Simulation summary

kotulskite (palladium monotelluride) (space group P6_3/mmc, No. 194), As substitutional on Te (As_Te), 1 out of 24 | PBEsol (remark: doubtful) | DOS within ~0.4 eV of E_F 0.418 states/eV per atom
tetragonal tantalum nitride (space group I4_1md, No. 109), (110) facet, 17.4 Å thick layer | HISS+SOC (remark: doubtful: it includes the strain energy of another functional's geometry) | E_surf 3.50 J m-2
tetragonal PdV (space group P4/mmm, No. 123) | MEAM (force field) | bulk modulus B_0 220 GPa
monoclinic As2BaMnO8 (space group C2/m, No. 12) | PBEsol+U (remark: not the ground state; doubtful) | hole effective mass (harmonic mean over directions) 3.262 m0
SnZnCrSe4 (space group Imma), Ga substituting for Sn, 1 in 4 | r2SCAN+rVV10 | DOS within ~0.4 eV of E_F 0.266 states/eV per atom | spin polarization near the Fermi level 36.69 % | net magnetic moment of the simulation cell (spin only) 11.58 μB | maximum atom-resolved spin moment 3.111 μB
trigonal BiSb2Te3 (space group P-3m1, No. 164), neutral Te vacancy (V_Te) (next to 3 Bi and 3 Sb), 48-atom simulation cell, with respect to the elemental phases | r2SCAN+D4 (remark: doubtful: it includes the strain energy of another functional's geometry) | formation enthalpy 1.93 eV
tetragonal Co2Ge2Lu (space group I4/mmm, No. 139), Ta substitutional on Lu (Ta_Lu), 1 out of 5 | r2SCAN | DOS within ~0.4 eV of E_F 0.554 states/eV per atom
orthorhombic BiCa2Na3O6 (space group Fddd, No. 70) | LAK | calculated band gap 2.43 eV
tetragonal Cd3Hg2S4Se (space group I-4m2, No. 119), (100) facet, 8.3 Å thick layer | HSE06 | E_surf 0.29 J m-2
tetragonal BInNiRh2 (space group P4/mmm, No. 123), neutral In vacancy (V_In), 30-atom supercell | PBEsol | DOS within ~0.4 eV of E_F 0.718 states/eV per atom
CrAs2 (space group C2/m), (100) surface, 7.6 Å film | r2SCAN | magnetic moment per atom 0.64 Bohr magnetons per atom
rhombohedral C2TaTi3 (space group R-3m, No. 166), B substitutional on C (B_C) (next to 6 Ti), 1 out of 8 | HSE06 | substitution energy E_sub 1.11 eV
monoclinic bismuth oxyselenide (space group C2/c, No. 15), (001) facet, 11.5 Å thick layer | LDA | valence band maximum below the vacuum level 6.16 eV [measured: Bi2O2Se (I4/mmm): ionisation energy 5.1 eV (n-type, valence band level)]
hexagonal CaCdHP (space group P6_3mc, No. 186), (11-20) facet, 6.3 Å thick layer | r2SCAN | valence band maximum below the vacuum level 4.64 eV
V5MnSi2 (space group P-4m2), As substituting for Si, 1 in 8 | HSE06 (remark: doubtful: the average over energy may be far from the value at the Fermi level itself, and can even change the other way) | DOS within ~0.4 eV of E_F 0.345 states/eV per atom
monoclinic F2N2Zn (space group C2/m, No. 12), Ga substitutional on Zn (Ga_Zn), 1 out of 7 | r2SCAN+D3(BJ)-ATM (remark: doubtful: the cell isn't fully relaxed) | substitution energy E_sub 1.78 eV
VPt3Te8 (space group P-3m1), neutral Pt vacancy (site 2 of 2), 36-atom cell | LDA | DOS within ~0.4 eV of E_F 0.630 states/eV per atom | spin polarization near the Fermi level 34.81 % | net magnetic moment of the simulation cell (spin only) 4.622 μB | maximum atom-resolved spin moment 1.662 μB
orthorhombic AsPt3V12 (space group Pmmm, No. 47), neutral antisite Pt on the vanadium sublattice (Pt_V) (site 2 of 5), 32-atom supercell | vdW-DF3-opt1 | DOS within ~0.4 eV of E_F 1.079 states/eV per atom
orthorhombic B3NbSc (space group Cmcm, No. 63) | r2SCAN+D3(BJ) (remark: doubtful: it includes the strain energy of another functional's geometry) | ΔE_f -0.90 eV/atom
ZrNi2Si2 (space group I4/mmm) | HSE06 | DOS within ~0.4 eV of E_F 0.382 states/eV per atom
Zn3Ta2O8 (space group C2/c), Sc substituting for Zn (site 2 of 2), 1 in 6 | HISS (remark: doubtful: the result may have an error that comes from the set-up or the analysis) | maximum atom-resolved spin moment 0.422 μB
monoclinic Al4NiPt4Ru3 (space group Cm, No. 8), Au substitutional on Pt (Au_Pt) (next to 3 Al and 5 Ru), 1 out of 12 | TM | DOS within ~0.4 eV of E_F 0.725 states/eV per atom
Ta6S11Br (space group P31m), middle pair | HSE06+D3(BJ) (remark: doubtful: it includes the strain energy of another functional's geometry) | binding energy E_b of the defect pair (negative for attraction) -0.334 eV
monoclinic BHfN4Zr4 (space group Cm, No. 8) | PET-MAD-S 1.6 (machine-learned potential) | mean atomic volume 12.5 Å^3/atom